DFT results

orthorhombic Al8Cu2Ni2W3Ru in Fmmm, No. 69 by r²SCAN → mean distance from W to its 14 nearest neighbours 2.814 Å